* SiC (space group F-43m), γ-line for a rigid shift of 1/6[11-2] on the (111) plane, glide set, 3% compressive strain normal to the slip plane, including the work done against the constant normal stress: DFT (r2SCAN) (remark: not checked against measurements) unstable stacking-fault energy, relaxed only along the normal 3299 mJ/m², position of the unstable stacking fault as a fraction of the slip vector (normal relaxation only) 0.5, ideal shear strength (atoms relaxed only normal to the slip plane) 58.80 GPa, GSFE at full slip (normal relaxation only) 44.5 mJ/m²
* a-HfO2 with 6.7 F/nm², reaction Hf(C2H5)3* + F* + C2H6(g) → Hf(C2H5)4* + HF(g) at a top Hf atom (originally bonded to 5 F and 1 O), 1.19 nm^2 surface supercell: rev-vdW-DF2//r²SCAN+rVV10 (remark: not checked against measurements; a state may be metastable; one patch of a glass that a learned potential made; the surface is metastable, as it has a lower form) energy of reaction for ligand uptake 3.30 eV
* clean GaAs(001)-β2(2×4), reaction SiH4(g) → SiH3* + H* (dissociative adsorption; SiH3 goes to the As atom and H to the Ga atom) at a threefold atom at the trench's edge and the dimer atom that it bears (bare Ga and bare As), periodic surface cell, 2.55 nm²: transition-state theory on rev-vdW-DF2//r²SCAN+rVV10 (remark: r2SCAN+rVV10 missed its lab check on barriers) log10 of the rate in s⁻¹ per unoccupied site for gas-phase reactant at 1 Torr crossing the barrier at 400 °C -3.7, log10 of the rate in s⁻¹ per unoccupied site for gas-phase reactant at 1 Torr crossing the barrier at 550 °C -2.4, log10 of the rate in s⁻¹ per unoccupied site for gas-phase reactant at 1 Torr crossing the barrier at 700 °C -1.5, log10 of the rate constant in s⁻¹ from the adsorbed state at 400 °C 3.4, log10 of the rate constant in s⁻¹ from the adsorbed state at 550 °C 4.9, log10 of the rate constant in s⁻¹ from the adsorbed state at 700 °C 5.9
* ligand-exchange equilibrium [WO3(OH)]⁻ + C6H8O7 ⇌ [WO2(C6H6O7)(OH)]⁻ + H2O in water, ligand, in any protonation state: citrate: PBE0-D3(BJ)/SMD//B3LYP-D4 with 12 explicit outer waters (remark: not checked against measurements, and ωB97M-V/SMD's mean absolute error on binding constants is 1.8 log units) logarithm of the equilibrium constant (log_10 K) at 25 °C 7.4
* clean RuAl(110), C atom (in C14H17Ru; bonded to H, 2 C and Ru; one of 4 alike) of reacted Ru(EtCp)2 (split into C14H17Ru (on Al and Ru) and H (on Ru)), adsorbed at a surface density of 1.00 × 10¹⁴ per cm²: r²SCAN on r²SCAN+rVV10 geometries (remark: other products may be lower) Bader effective charge of carbon in the ground state -0.12 e, Bader charge on core-ionised C, counting the hole's positive charge -1.16 e, Bader electron gain ΔN of the adsorbate in response to core ionization (overestimates the transferred charge) 0.82, highest minus lowest initial-state C 1s core-level shift (CLS) among like atoms 0.56 eV
* diamond cubic Si (space group Fd-3m), Fe_{Si}, charge 0, spin 2, about Cs symmetry, nucleus: Fe with 4 Si at 2.39 to 2.44 Å, part of the defect and with the most spin: DD-PBE0 on HSE06 geometries site spin magnetisation (Voronoi-cell integration) 3.321 electrons
* MoF6* → MoF5* + F* on Mo(110): harmonic transition-state theory on RPBE//rev-vdW-DF2 (remark: the saddle is mainly another motion than the bond's breaking) log10 of the reverse rate constant in s⁻¹ at 300 °C, per site at unit coverages -2.8, log10 of the reactive uptake coefficient per gas-surface collision at T = 300 °C 0.0
* AlN(10-10), with one F on each top Al and one H on each top N, surface N atom (bonded to 4 Al; 2.5 Å below the surface's top heavy atom; one of 6 alike): r²SCAN on r²SCAN+rVV10 geometries Bader effective charge of nitrogen in the ground state -2.40 e, Bader charge on core-ionised N, counting the hole's positive charge -1.76 e
* gaseous HfHCl3⁻, doublet, anion of: trichlorohydridohafnium: ωB97X-D3(BJ) zero point energy (ZPE) 0.229 eV, lowest harmonic frequency 61 1/cm, highest harmonic frequency 1595 1/cm
* the gas-phase ion-pair formation e⁻ + GaH(NMe3) → Ga(NMe3)⁺ + H⁻ + e⁻: r²SCAN-D4//ωB97X-D3(BJ) (remark: not checked against measurements) thermodynamic threshold energy at 0 K 6.99 eV
* gas-phase dissociative ionization e⁻ + AlCl(NEtMe) → Al(NEtMe) + Cl⁺ + 2 e⁻: CCSD(T)//ωB97X-D3(BJ) (remark: not checked against measurements) thermodynamic threshold energy at 0 K 16.19 eV
* amorphous Al2O3 with 7.2 OH per nm², reaction Mo(C6H6)2 → Mo(C6H6)* + C6H6 at a full inhibitor layer of acetylacetone (enol) (bound by Hacac + OH* → C5H7O2* + H2O; 3.6 per nm²), 1.11 nm² cell: rev-vdW-DF2//r²SCAN+rVV10 (remark: not checked against measurements; a higher saddle may lie on the way; a structure isn't fully relaxed; from a constrained structure, not a true saddle; one patch of a glass that a learned potential made; the slab has a lower form) ETS relative to the separated reactants 4.16 eV, shift of the transition-state energy by the inhibitor, inhibited less uninhibited surface, each at its best site 3.09 eV
* pristine (0001) facet of Ru, ordered monolayer of the alcohol C12H26O (R-OH → RO* + ½ H2, R = dodecyl), 2-molecule cell, 4.54 molecules/nm²: optB88-vdW on rev-vdW-DF2 geometries (remark: this kind of calculation missed its lab check; such changes were mostly too negative; noisy by about 0.05 eV) WF shift vs. uncoated substrate -2.03 eV
* gas-phase dissociative electron attachment e⁻ + AsHPh → AsH + Ph⁻: r²SCAN-D4//ωB97X-D3(BJ) (remark: not checked against measurements) thermodynamic threshold energy at 0 K 2.11 eV
* NF3 on the bare (101) surface of anatase TiO2, coverage 0.86 per nm², reacted: split into NO (with O from the surface, unbound) and 3 × F (on Ti), 3 F-N bonds opened: ωB97M-V//r²SCAN+rVV10 (remark: not checked against measurements; other products may be lower) adsorption energy with surface reaction, referenced to the gas-phase molecule (exothermic negative) -4.71 eV
* the reaction Cu(hfac)2* → Cu(hfac)* + hfac* on Al-terminated θ-CuAl2(001) precovered with 15.9 Al per nm², 1.83 nm² cell, hfac: hexafluoroacetylacetonate: RPBE//rev-vdW-DF2 apparent activation energy relative to the gas-phase reactant -2.25 eV
* ZrHfO4 (space group Pc), H_{i}, polar orthorhombic phase, Hf and Zr in alternate (001) planes, charge 0, spin 1/2, about C1 symmetry, nucleus: Zr with 7 O at 2.10 to 2.29 Å and 1 H at 2.56 Å, with the most spin: PBEsol on HSE06 geometries (remark: hardly checked against measurements for such a metal; this charge is never the stable one; the orbital term is left out, and may be large; the isotropic part lacks core polarization) b(⁹¹Zr) (axial hf coupling, A∥ = a + 2b) -14.9 MHz
* Rh(211) (stepped surface) with B on one top-plane Rh site, B displaced from the lattice site after relaxation: RPBE on rescaled rev-vdW-DF2 geometries (remark: the same calculation in rev-vdW-DF2 missed its lab check on pure metals) substitution energy E_sub with BH3 gas minus 3/2 H2 as the B reservoir and solid Rh as the Rh reservoir -1.43 eV, segregation energy relative to the equivalent site 4.5 Å below the surface (negative if this site is favored) -1.66 eV
* W at the Σ11 (113)[1-10] STGB in fcc Cu, substitutional at Cu site, 4.72 solute atoms/nm²: r²SCAN + Landauer transport (remark: this method missed its lab check on pure metals' clean boundaries; may not be converged) solute-induced increase in specific grain boundary resistance 1.13 fΩ m², RA product 1.20 fΩ m², 1 − T̄ (T̄ = mean electron transmission probability) 57.6 %, specific Landauer conductance (per unit area) 0.4816 ×10¹⁵ S/m²
* O-site vacancy in amorphous quaternary In–Ga–Zn–O, In:Ga:Zn = 1:1:2, model 5 (162 atoms/cell): DFT (r2SCAN) (remark: a learned potential made the glass; not checked against measurements) percolation barrier for migration, referenced to the deepest site, charge +2 1.28 eV
* gas-phase reaction POF3 → PF3 + O: ωB97M-V//PBE0-D3(BJ) (remark: not checked against measurements) ΔHr(T = 298 K) 531.1 kJ/mol
* Ge vacancy (V_Ge) near the interface of a coherent Si0.75Ge0.25 film on Si(001), z = 4.9 Å into Si0.75Ge0.25, with z = 0 at interface 1, site surrounded by 1 Ge and 3 Si nearest neighbours: DFT (r2SCAN) (remark: one site in one model; the same calculation in HSE06 missed its lab check) effective correlation energy U (negative for negative-U behavior), charge state +1 0.05 eV, effective correlation energy U (negative for negative-U behavior), charge state 0 0.51 eV, effective correlation energy U (negative for negative-U behavior), charge state -1 0.22 eV
* gaseous Ir(EtCp)(C2H4), name: (ethylcyclopentadienyl)(ethylene)iridium: PBE0-D3(BJ)//ωB97X-D3(BJ) (remark: not checked against measurements) vertical IP 6.93 eV, first adiabatic ionization energy 6.62 eV, vertical electron affinity (VEA) 0.52 eV, adiabatic EA 0.80 eV, VDE (anion) 1.10 eV
* N_O defect in a-In-Ga-Zn-O with a cation ratio of In:Ga:Zn = 3:1:2, O site originally coordinated by three In atoms at 2.03, 2.05 and 2.08 Å: DFT (r2SCAN) (remark: a learned potential made the glass; not checked against measurements, and a related check on crystals missed; a single hole may be bound too weakly; one site in one model; in a larger cell the conduction band may take its electrons) charge-state transition level (0/-) under the CBM -0.06 eV, charge-state transition level (0/-) referenced to the VBM 1.21 eV